DFT results

## Cu1 Ga1 Ge1 Zr6 (P-6)
PET-OMat-S (machine-learned potential) results
bulk elastic modulus: 105 GPa

## La2Au3GaAl4 (P-4m2)
DFT (PBEsol) results
bulk elastic modulus: 100 GPa